DFT results

formula & system & method & remark & initial-state oxygen 1s core-electron binding energy minus its mean value in the film without defects [eV] & initial-state oxygen 1s core-electron binding energy minus that of the same atom without the defect [eV] \\
\hline
amorphous In-Ga oxide (In:Ga = 1:5) & O atom (bonded to 1 In and 2 Ga; 2.53 Å from the defect) at an O vacancy holding one H (charge -1; as H on metal; the missing O was bonded to 1 In and 3 Ga; nearest metals Ga at 1.5 Å, Ga at 2.1 Å, Ga at 2.1 Å, In at 2.3 Å and In at 3.5 Å) & r2SCAN & not checked against measurements; a learned potential made the glass; metals trap two of the electrons, and in HSE06 such forms are almost never as stable as charge +1; without the cell's charged background, about 0.2 eV higher per unit of positive charge; with the core hole its sign may differ & 0.22 & -0.01 \\